Formula & Symmetry & Method & Volume [Å³ per atom] \\
\hline
CrInScO$_6$ & Fmm2, orthorhombic & PBEsol & 11.9 \\
Al$_2$GaY & P4/mmm, tetragonal & MACE-MPA-0 (machine-learned potential) & 19.4 \\
GaAgAuSc & F$\bar{4}$3m, cubic & PET-OMAD-S (machine-learned potential) & 17.1 \\
FePdNi3 & P-1 & PBEsol & 11.5 \\
Nb3Mo3Pt2 & R32 & PBEsol & 16.0 \\
MoSrF$_6$ & C2, monoclinic & PBEsol & 16.9 \\
SnZnMg$_2$Se$_4$ & I$\bar{4}$2m, tetragonal & HSE06 & 28.0 \\
CuNi$_2$Ru & P$\bar{6}$m2, hexagonal & PBEsol & 11.5 \\
ilmenite-type ZnGeO$_3$ & - & r2SCAN+D3(BJ) & 9.8 \\
HgCu$_2$GeSe$_3$Te & Amm2, orthorhombic & PBEsol & 24.2 \\
W$_4$Te$_5$S$_3$ & Cm, monoclinic & rVV10 & 23.7 \\
Ga$_2$Al$_2$PAs$_2$Sb & P1, triclinic & GFN1-xTB (tight binding) & 23.5 \\
CsRbHg3Sn2S8 & P1 & r2SCAN+D3(BJ)-ATM & 29.0 \\
In$_4$AgZr$_5$ & P4/mmm, tetragonal & r2SCAN & 21.5 \\
Ga$_3$ZnPd$_2$Ir$_4$Fe$_2$Ti$_4$ & Fmm2, orthorhombic & MACE-MPA-0 (machine-learned potential) & 14.2 \\
GaAl$_3$Ni$_4$Mn$_4$Nb$_4$ & P$\bar{4}$3m, cubic & PBEsol & 13.0 \\
W$_3$Mg$_4$TeO$_{16}$ & C2, monoclinic & HSE06 & 10.9 \\
In$_2$Ni$_2$Ca & C2/m, monoclinic & r2SCAN & 20.0 \\
Mo$_4$WSi$_3$ & I4/mcm, tetragonal & r2SCAN & 14.3 \\
AlCdCuTe$_3$ & Cm, monoclinic & PET-OMat-S (machine-learned potential) & 30.5 \\
AuNb$_5$ & P2/m, monoclinic & PET-MAD-S 1.6 (machine-learned potential) & 18.0 \\
Al$_2$InB$_2$As$_5$ & R3m, rhombohedral & r2SCAN & 20.2 \\
HgCd$_4$SeTe$_4$ & Cm, monoclinic & HSE06 & 34.0 \\
Pt$_3$Sc$_4$Ge & Pmm2, orthorhombic & PBEsol & 18.3 \\